{"compound": "Ag2MnCO2F6", "space_group": "P-1", "system": "(1-12)-oriented surface", "method": "r2SCAN", "surface energy [J/m^2]": 0.1}
{"compound": "V5Fe10Ga4Si", "space_group": "I4/m", "system": "(130)-oriented surface", "method": "r2SCAN", "surface energy [J/m^2]": 2.4}
{"compound": "FeCoAl2", "space_group": "P4/mmm", "system": "(103)-oriented surface", "method": "r2SCAN", "surface energy [J/m^2]": 2.3}
{"compound": "KNaHgSn", "space_group": "P21/m", "system": "(10-1)-oriented surface", "method": "r²SCAN+rVV10", "surface energy [J/m^2]": 0.3}
{"compound": "RbLu(NO3)4", "space_group": "P-421c", "system": "(100)-oriented surface", "method": "r2SCAN", "surface energy [J/m^2]": 0.1}
{"compound": "SrGdMnGaO6", "space_group": "P21", "system": "(11-2)-oriented surface", "method": "r²SCAN+U", "surface energy [J/m^2]": 1.4}
{"compound": "alpha-tungstia", "space_group": "P4/ncc", "system": "(100)-oriented surface", "method": "r²SCAN+rVV10", "surface energy [J/m^2]": 0.8}
{"compound": "Cs2KAs", "space_group": "F-43m", "system": "(100)-oriented surface", "method": "r2SCAN", "remark": "may be polar", "surface energy [J/m^2]": 0.4}
{"compound": "praseodymium(III) hydride (PrH3)", "space_group": "C2/m", "system": "(62-1)-oriented surface", "method": "PBEsol", "surface energy [J/m^2]": 0.9}
{"compound": "Nd(CO3)2", "space_group": "C2/c", "system": "(10-1)-oriented surface", "method": "r2SCAN", "surface energy [J/m^2]": 0.4}
{"compound": "Co3Ni4Pt", "space_group": "Pmmm", "system": "(010) surface", "method": "r2SCAN", "surface energy [J/m^2]": 2.4}
{"compound": "TlAgCd2Te3", "space_group": "P63/mmc", "system": "(20-23)-oriented surface", "method": "r²SCAN+rVV10", "remark": "perhaps lowered by a distortion", "surface energy [J/m^2]": 0.3}